DFT results

formula, space group, system, theory, remark, result
tetragonal AgNbSi₂, P4/nmm, -, GGA-PBEsol, -, electronic density of states near the Fermi level (within about 0.2 eV) 0.221 states/eV per atom
AuInO2, P4/mmm, -, r²SCAN, -, electronic density of states near the Fermi level (within about 0.2 eV) 0.355 states/eV per atom; average v_F 2.621 10⁵ m/s
IrCoNi2Si4, Pm, -3% biaxial strain in the (001) plane, GGA-PBE, -, electronic density of states near the Fermi level (within about 0.2 eV) 0.358 states/eV per atom; strain energy 23.70 meV/atom; average in-plane stress (tensile positive) -10.17 GPa
rhombohedral Ni₃PtSi₄, R3, -, GGA-PBEsol, -, electronic density of states near the Fermi level (within about 0.2 eV) 0.397 states/eV per atom
NbZr2O6, P-3m1, +3.6% biaxial strain in the (0001) plane, LAK, "doubtful: the average over energy may be far from the value at the Fermi level itself, and can even change the other way", electronic density of states near the Fermi level (within about 0.2 eV) 0.666 states/eV per atom
Co4HfZrSi4, C2/m, -1.6% biaxial strain in the (001) plane, GGA-PBEsol, -, electronic density of states near the Fermi level (within about 0.2 eV) 0.525 states/eV per atom; strain energy 8.465 meV/atom; average in-plane stress (tensile positive) -6.365 GPa
Nb4C2PS, P-6m2, +2.4% biaxial strain in the (0001) plane, SCAN, -, electronic density of states near the Fermi level (within about 0.2 eV) 0.352 states/eV per atom
rhombohedral In₂Fe₃, R-3m, -, GGA-PBE, -, electronic density of states near the Fermi level (within about 0.2 eV) 0.831 states/eV per atom; electron spin polarization in an energy window around E_F -46.07 %; highest spin moment of any atom 2.055 Bohr magnetons